Compound; Symmetry; System; Method; Result
zincblende CoN; -; -; HSE03; density of states within about 0.4 eV of the Fermi energy 0.663 states/eV per atom
HfFeIr2Co2AlGa; P-4m2; 1 + 1 superlattice; HSE06; "density of states within about 0.4 eV of the Fermi energy 0.146 states/eV per atom; spin polarization P close to the Fermi level 89.02 %; highest spin moment of any atom 3.443 μ_B"
Ta2WAl; P4/mmm; -; MS-B86bl; density of states within about 0.4 eV of the Fermi energy 0.581 states/eV per atom
Sr2Au3Al4As; P-4m2; -; PBEsol; "density of states within about 0.4 eV of the Fermi energy 0.437 states/eV per atom; maximum phonon frequency at Γ (simulation cell) 302.5 cm-1"